compound & system & functional & remark & result \\
\hline
amorphous SiO$_{2}$ film surface with an areal OH density of 4.1/nm² & reaction [C7H5O2]* + Ru(tmm)(CO)3 → [C7H5O2]Ru(tmm)(CO)2* + CO (Ru(tmm)(CO)3 = tricarbonyl(trimethylenemethane)ruthenium) at a full inhibitor layer of benzoic acid (bound by PhCOOH + OH* → C7H5O2* + H2O; 3.4 per nm²), less one molecule per cell,, 1.45 nm² cell, gas at 10 Pa & transition-state theory on rev-vdW-DF2//r2SCAN+rVV10 & not checked against measurements; an unconfirmed saddle; one patch of a glass that a learned potential made; the slab has a lower form; with estimated vibrations & log10 of the net rate per site in s⁻¹, ignoring competing reactions (150 °C) -12.7; log10 of the net rate per site in s⁻¹, ignoring competing reactions (250 °C) -10.2; log10 of the net rate per site in s⁻¹, ignoring competing reactions (350 °C) -8.5 \\
Si$_{0.5}$Ge$_{0.5}$(100) carrying OH on the Si and H on the Ge of each dimer, alternately on either side of the row & tricarbonyl(trimethylenemethane)ruthenium adsorbed, 1.22 nm² cell, gas at 10 Pa & transition-state theory on r2SCAN+rVV10 & not checked against measurements; one random arrangement of the alloy & log10 of the equilibrium fractional coverage by the intact molecule, ignoring reactions (250 °C) -8.4 \\